Measurements on InPO4 (orthorhombic, Cmcm) find a band gap of 4.5 eV. HSE predicts that indium(III) phosphate (InPO4) in No. 62 has a calculated VBM–CBM gap of 4.87 eV. r²SCANh gives EuHfS24Sc22Te12 in No. 25 a calculated VBM–CBM gap of 0.77 eV. G0W0 with spin-orbit coupling gives MgZn2Be2Te5 (magnesium zinc beryllium telluride) in No. 119 a calculated VBM–CBM gap of 2.58 eV. r²SCAN+rVV10 gives Ge2P2Se6 in No. 148 a calculated VBM–CBM gap of 1.19 eV. PBE0 gives CaCdW2O8 (calcium cadmium tungsten oxide) in No. 12 a calculated VBM–CBM gap of 6.56 eV. r²SCAN gives the Ru-Zn-Sn compound RuZnSn in No. 63 a calculated VBM–CBM gap of 0.00 eV. r²SCAN+rVV10 gives RuReSiO8 in C2221 a calculated VBM–CBM gap of 1.07 eV. HSE predicts that Cu3PaSe4 (copper protactinium selenide) in No. 215 has a calculated VBM–CBM gap of 1.30 eV. HSE gives Tl2HoInS4 (thallium holmium indium sulfide) in No. 166 (remark: 4f levels left out) a calculated VBM–CBM gap of 1.64 eV. r²SCAN+rVV10 gives K2Zn13Te14 in P42/nmc a calculated VBM–CBM gap of 1.56 eV. HSE predicts that AgAl5S4Se4 in No. 216 has a calculated VBM–CBM gap of 1.02 eV. r²SCAN predicts that NaLiCaI4 in P2/m has a calculated VBM–CBM gap of 4.41 eV. r²SCAN predicts that La2ZrV2N6 in I4/mmm has a calculated VBM–CBM gap of 0.00 eV. r²SCAN predicts that the Mg-Pt compound Mg3Pt in No. 221 has a calculated VBM–CBM gap of 0.00 eV. HSE gives Sr4GdSn11O16 (strontium gadolinium tin oxide) in No. 1 a calculated VBM–CBM gap of 0.62 eV. HSE predicts that AlAuB4Cd4F28 in No. 2 has a calculated VBM–CBM gap of 3.33 eV.